r2SCAN meta-GGA gives a Br_Se center in As4Ga4HgSe in R3m, No. 160 (1 in every 4 substituted) an a of 4.063 Å, a c of 50.94 Å, an average nearest-neighbor distance at the 4-coordinate dopant site of 2.901 Å and a relative change in volume per atom of 1.647 %.
r2SCAN meta-GGA predicts that W3O8 in P2/c has an a of 5.049 Å, a cell parameter along the b axis of 5.744 Å and a c of 10.47 Å.